[HSE06 on r2SCAN+rVV10 geometries] planar-constrained hexagonal h-AlN with 33.3% of the cations replaced by Zn and 16.7% by V, σ = 0, single SQS configuration, Al24Zn16V8N48 (remark: not checked against measurements): highest filled level relative to the wurtzite phase's (aligned at the anions) = -0.30 eV, lowest empty level relative to the wurtzite phase's (aligned at the anions) = -0.05 eV
[HSE06 ΔSCF on r2SCAN geometries] alpha-quartz O2Si, F on the O site paired with an O vacancy, charge +1, atom: Si with 2 O at 1.59 to 1.60 Å, 1 F at 1.83 Å and 1 Si at 2.43 Å, 1.1 Å from the defect (remark: such values missed their lab check; the frozen core may make Si's shifts 10 to 20% too large): core-level Si 2p binding-energy shift (relative to the perfect crystal) = 1.51 eV
[r2SCAN+rVV10//rev-vdW-DF2] ALD surface step CH3CH2OH* + F* → CH3CH2O* + HF* on Mo(110) with 10.7 nm⁻² of preadsorbed F, 1.12 nm² surface supercell (remark: the same calculation in rev-vdW-DF2 missed its lab check on clean surfaces' barriers; the layer has a lower arrangement that the search missed): energy of the transition state less that on the clean surface, both relative to the gas = 0.33 eV
[ωB97M-V without VV10//ωB97X-D3(BJ)] gaseous SeF, name: selenium monofluoride: dipole moment = 1.53 D
[DFT (PBEsol)] single Zr adatom on L12-Al3Zr(100) with mixed Al/Zr termination, bulk-truncated surface, most stable termination (remark: the same calculation in r2SCAN missed its lab check on pure metals' adatoms; no saddle was resolved above the path's highest minimum; the saddle point is unconfirmed; uses lower magnetic states in which it wasn't relaxed): migration barrier = 0.76 eV, activation energy of diffusion, formation plus migration (stoichiometric crystal at 300 °C) = 3.51 eV
[r2SCAN-D4//ωB97X-D3(BJ)] gaseous SiS2, name: silicon disulfide: adiabatic ionization energy = 10.08 eV
[DFT (PBEsol)] cubic C (Fd-3m, cubic), N diffusing interstitially, path: the lowest for long-range travel, charge 0 (remark: the same calculation in r2SCAN missed its lab check): lowest principal value of the saddle's elastic dipole less the ground state's orientation average (positive if it expands the crystal) = -17.1 eV, middle principal value of the saddle's elastic dipole less the ground state's orientation average (positive if it expands the crystal) = -10.7 eV, highest principal value of the saddle's elastic dipole less the ground state's orientation average (positive if it expands the crystal) = 28.3 eV
[r2SCAN+rVV10] threefold-coordinated Ga atom with one dangling bond and three N neighbours, near the interface between Si3N4 and the polar faces of Al0.25Ga0.75N, 0.6 Å into the Al0.25Ga0.75N from interface 1, the metal face, (0001), of Al0.25Ga0.75N against Si3N4, total charge 0, reaction: Ga-H + HF → Ga-F + H2 (remark: one path at one site in one model; the bonds that change differ from those named; the start was held apart, and is no minimum; not checked against measurements): energy of the initial state relative to the neutral passivated site alone and HF in the gas = 1.67 eV
[transition-state theory on ωB97M-V//PBE0-D3(BJ)] gas-phase reaction SiH3(CH2Ph) → SiH2 + toluene (remark: not checked against measurements): log10 of the high-pressure rate constant in s⁻¹ (200 °C) = -18.6, log10 of the high-pressure rate constant in s⁻¹ (300 °C) = -12.9, log10 of the high-pressure rate constant in s⁻¹ (400 °C) = -8.9
[DFT (PBEsol)] η2-CuAl (C2/m) (remark: not checked against measurements): product ρλ of resistivity and mean free path (constant mean free path, xx, along a) = 14.6 ×10⁻¹⁶ Ω m², product ρλ of resistivity and mean free path (constant mean free path, yy, along b) = 10.8 ×10⁻¹⁶ Ω m², product ρλ of resistivity and mean free path (constant mean free path, zz) = 11.9 ×10⁻¹⁶ Ω m², product ρλ of resistivity and mean free path (constant mean free path, xz) = 1.88 ×10⁻¹⁶ Ω m², product ρλ of resistivity and mean free path (constant mean free path, averaged over directions) = 12.0 ×10⁻¹⁶ Ω m²
[rev-vdW-DF2] reaction CH2CHCH* → C2H2* + CH2* on Si-terminated MnP-type RhSi(011) (axes b < a < c) (remark: not checked against measurements): reaction energy (each species adsorbed separately) = 0.66 eV
[transition-state theory on RPBE] single Ni adatom at an A step (with a square microfacet) of Co(0001) (remark: the same calculation in r2SCAN+rVV10 missed its lab check on barriers): rate per path of descending the step by a hop (25 °C) = 110 s⁻¹, rate per path of descending the step by a hop (100 °C) = 14000 s⁻¹, rate per path of descending the step by a hop (250 °C) = 3.4e+06 s⁻¹, rate per path of descending the step by a hop (400 °C) = 7.1e+07 s⁻¹
[RPBE on r2SCAN geometries] B on Ti's site in amorphous Ti42C17N41, mean over sites (remark: not checked against measurements; a learned potential made the glass): substitution energy (against bulk B and bulk Ti) = 2.35 eV
[r2SCAN meta-GGA] extra Rb atom in OSG (SiCOH) in which one quarter of the bridges are CH2, charge state q = +1, electron chemical potential at midgap, average over the cells' most stable sites (remark: not checked against measurements; the glass is a bond-switching model): solution energy (against bulk Rb) = -1.64 eV, solution energy (against a free Rb atom) = -2.38 eV
[HSE06 on r2SCAN geometries] low-density amorphous structure of InGaZnO4 at 5.24 grams per cubic centimetre, O atom (bonded to 2 In and 2 Zn; 3.36 Å from the defect) at an O vacancy holding one H (charge -1; as H on metal; the missing O was bonded to 2 In and 2 Zn; nearest metals In at 1.7 Å, Zn at 1.8 Å, In at 2.1 Å, Zn at 2.3 Å and Ga at 3.4 Å) (remark: such values missed their lab check; a learned potential made the glass; it may ionize in a larger cell; metals trap two of the electrons, and in HSE06 such forms are almost never as stable as charge +1): quadrupole coupling C_Q of ¹⁷O = 2.17 MHz
[r2SCAN+rVV10] short-circuited metal-ferroelectric-metal capacitor of P4mm PbTiO3(001) with SrO-terminated SrRuO3(001) as the metal, 17 cation planes thick, ending in TiO2, cubic perovskite SrRuO3 strained to fit the film, abrupt single-domain model, with Sn in place of all the outermost cations at its top interface, polarized toward the top interface, planes counted from the interface that the polarization points away from (remark: not checked against measurements): mean cation Bader charge in cation plane 7 = 2.32 e, mean cation Bader charge in cation plane 8 = 1.44 e, mean cation Bader charge in cation plane 9 = 2.32 e, mean cation Bader charge in cation plane 10 = 1.44 e, mean cation Bader charge in cation plane 11 = 2.32 e, mean cation Bader charge in cation plane 12 = 1.44 e